| Compound | System | Theory | Remark | Result |
|---|---|---|---|---|
| slab of hexagonal wurtzite Ga0.67Sc0.33N(0001) in contact on both sides with the B-terminated surface of short-circuited ZrB2(0001) electrodes | 8 cation planes thick, ordered alloy with zigzag chains of the rarer cation, AlB2-type ZrB2 strained to fit the film, abrupt single-domain model, at the interface that the polarization points toward | r²SCAN+rVV10 | not checked against measurements | d_int (last cation plane of the film to first plane of the electrode) 2.30 Å; vertical buckling in the electrode's terminating layer at the interface 0.09 Å; Bader charge summed over the near half of the electrode, per interface area -3.26 e/nm²; average net Bader charge of the outermost N in the film -1.66 e; max. height of film N above the film's terminating cation layer -0.62 Å |
| shorted capacitor of tetragonal (P4mm) BaTiO3 (001) between Ru(0001) electrodes | 11 cation planes thick, ending in TiO2, hcp Ru strained to fit the film, abrupt single-domain model, at the interface that the polarization points away from | r²SCAN+rVV10 | not checked against measurements | d_int (last cation plane of the film to first plane of the electrode) 2.28 Å; vertical buckling in the electrode's terminating layer at the interface 0.24 Å; Bader charge summed over the near half of the electrode, per interface area 1.69 e/nm²; average net Bader charge of the outermost O in the film -1.20 e; max. height of film O above the film's terminating cation layer 0.23 Å |
| shorted capacitor of tetragonal (P42/nmc) HfO2 (100) between RuAl(110) electrodes | 8 cation planes thick, clamped to the polar phase's lattice, pseudocubic indices, fourfold axis in the plane along the polar phase's long axis, CsCl-type RuAl strained to fit the film, abrupt single-domain model, at the wider of its two interfaces | r²SCAN+rVV10 | not checked against measurements; the film's middle turned polar; the film reconstructed here | d_int (last cation plane of the film to first plane of the electrode) 2.57 Å; vertical buckling in the electrode's terminating layer at the interface 0.69 Å; Bader charge summed over the near half of the electrode, per interface area 2.50 e/nm²; average net Bader charge of the outermost O in the film -1.40 e; max. height of film O above the film's terminating cation layer 1.15 Å |
| polar Pca2_1 ZrO2(111) slab between the (0001) faces of two cobalt electrodes shorted together | 6 cation planes thick, hcp Co strained to fit the film, abrupt single-domain model, polarization counted from cubic fluorite, at the interface that the polarization points away from | r²SCAN+rVV10 | not checked against measurements; an electrode reconstructed | d_int (last cation plane of the film to first plane of the electrode) 2.79 Å; vertical buckling in the electrode's terminating layer at the interface 0.35 Å; Bader charge summed over the near half of the electrode, per interface area 1.60 e/nm²; mean magnetic moment in the electrode's first plane 1.83 μB; average net Bader charge of the outermost O in the film -1.29 e; max. height of film O above the film's terminating cation layer 1.29 Å |
| shorted capacitor of wurtzite Al0.67Sc0.33N (0001) on Pt(111) and under W(110) | 8 cation planes thick, ordered alloy with zigzag chains of the rarer cation, fcc Pt and bcc W strained to fit the film, abrupt single-domain model, polarized toward the top interface, at the interface that the polarization points away from | r²SCAN+rVV10 | not checked against measurements; an electrode reconstructed | d_int (last cation plane of the film to first plane of the electrode) 2.56 Å; vertical buckling in the electrode's terminating layer at the interface 0.43 Å; Bader charge summed over the near half of the electrode, per interface area 0.52 e/nm²; average net Bader charge of the outermost N in the film -1.83 e; max. height of film N above the film's terminating cation layer 0.50 Å |
| a shorted capacitor of polar (Pca21) Hf0.5Zr0.5O2 (111) between Rh(111) electrodes | 6 cation planes thick, ordered alloy, fcc Rh strained to fit the film, abrupt single-domain model, polarization counted from cubic fluorite, with 1/2 F added for each outermost cation at its top interface, polarized away from the top interface, at the interface that the polarization points away from | r²SCAN+rVV10 | not checked against measurements | d_int (last cation plane of the film to first plane of the electrode) 3.50 Å; vertical buckling in the electrode's terminating layer at the interface 0.13 Å; Bader charge summed over the near half of the electrode, per interface area 3.04 e/nm²; average net Bader charge of the outermost F in the film -0.78 e; average net Bader charge of the outermost O in the film -1.15 e; max. height of film F above the film's terminating cation layer 1.21 Å |
| MFM capacitor at V = 0 (film: Pca21 HfO2 (001), both electrodes: TiC (111) with C termination) | 8 cation planes thick, rock-salt TiC strained to fit the film, single domain, polarization counted from cubic fluorite, at the interface that the polarization points toward | r²SCAN+rVV10 | not checked against measurements; an electrode reconstructed; an interface reacted; the film reconstructed here | d_int (last cation plane of the film to first plane of the electrode) 1.31 Å; vertical buckling in the electrode's terminating layer at the interface 0.96 Å; Bader charge summed over the near half of the electrode, per interface area -1.63 e/nm²; average net Bader charge of the outermost O in the film -1.30 e; max. height of film O above the film's terminating cation layer 1.87 Å |
| shorted MIM capacitor with a wurtzite Al0.67Sc0.33N(0001) dielectric and Mo(110) electrodes | 8 cation planes thick, ordered alloy with zigzag chains of the rarer cation, bcc Mo strained to fit the film, abrupt single-domain model, with Al in place of all the outermost cations at its top interface, polarized away from the top interface, at the interface that the polarization points toward | r²SCAN+rVV10 | not checked against measurements | d_int (last cation plane of the film to first plane of the electrode) 2.59 Å; vertical buckling in the electrode's terminating layer at the interface 0.45 Å; Bader charge summed over the near half of the electrode, per interface area -3.21 e/nm²; average net Bader charge of the outermost N in the film -2.21 e; max. height of film N above the film's terminating cation layer -0.31 Å |